1. triclinic La2W2O9: r²SCAN net magnetization 0.00 μ_B/atom
2. Fe6 Mg1 Sn6 (Immm): r²SCAN net magnetization 0.00 μ_B/atom
3. Cu2 La2 Te1 (R-3m): r²SCAN net magnetization 0.00 μ_B/atom
4. SrSi4O9 (Ama2): r²SCAN net magnetization 0.00 μ_B/atom
5. O25 Sr10 V6 (P-6): r²SCAN+rVV10 net magnetization 0.00 μ_B/atom
6. As1 In1 O6 Sn1 (P-31c): r²SCAN+rVV10 net magnetization 0.00 μ_B/atom
7. Ir1 Ni1 Y2 (Fm-3m): r²SCAN net magnetization 0.00 μ_B/atom
8. K1 La1 O2 (R-3m): r²SCAN+rVV10 net magnetization 0.00 μ_B/atom
9. Br2 Cu3 Se1 (Imm2): r²SCAN net magnetization 0.00 μ_B/atom
10. Mg1 N4 Ti3 (Pm-3m): r²SCAN net magnetization 0.00 μ_B/atom
11. Ag15 Pd1 (P-6m2): r²SCAN+rVV10 net magnetization 0.00 μ_B/atom
12. Ag1 Na1 O6 Ta2 (C2/m): r²SCAN net magnetization 0.00 μ_B/atom
13. diniobium carbide (Pbcn): r²SCAN net magnetization 0.00 μ_B/atom
14. C2 Pd2 V3 (R-3m): r²SCAN net magnetization 0.00 μ_B/atom
15. Hf1 Sc1 Si2 (Amm2): r²SCAN net magnetization 0.00 μ_B/atom
16. Ti4Co7Si4 (C2/c): r²SCAN net magnetization 0.33 μ_B/atom